We ran DFT-r2SCAN on Zr11VO24 in P1 and found that its piezoelectric charge coefficient d33 along the direction of its maximum is 2.3 pC/N, its largest e33 over all crystal orientations is 0.47 C/m2, its max. clamped-film piezoelectric constant e31,f is 0.37 C/m2, its hydrostatic piezoelectric coefficient dh is 1.1 pC/N and its largest shear component of the piezoelectric tensor dij is 3.7 pC/N.
When Ca3NbO6 in Cmc21 is calculated with DFT-r2SCAN, the piezoelectric charge coefficient d33 along the direction of its maximum is 2.6 pC/N, the largest e33 over all crystal orientations is 0.17 C/m2, the max. clamped-film piezoelectric constant e31,f is 0.26 C/m2, the hydrostatic piezoelectric coefficient dh is 0.9 pC/N, the lowest principal piezoelectric d coefficient (E ∥ polar axis) is -0.8 pC/N and the largest shear component of the piezoelectric tensor dij is 6.1 pC/N.
When MgMnTe2 in P-4m2 is calculated with DFT-r2SCAN, the piezoelectric charge coefficient d33 along the direction of its maximum is 2.5 pC/N, the largest e33 over all crystal orientations is 0.09 C/m2, the max. clamped-film piezoelectric constant e31,f is 0.09 C/m2, the hydrostatic piezoelectric coefficient dh is 0.0 pC/N and the largest shear component of the piezoelectric tensor dij is 4.9 pC/N.
When Bi2FeGaO6 in P1 is calculated with r2SCAN+U, the piezoelectric charge coefficient d33 along the direction of its maximum is 55.1 pC/N, the largest e33 over all crystal orientations is 3.69 C/m2, the max. clamped-film piezoelectric constant e31,f is 3.74 C/m2, the hydrostatic piezoelectric coefficient dh is 19.2 pC/N and the largest shear component of the piezoelectric tensor dij is 118.32 pC/N.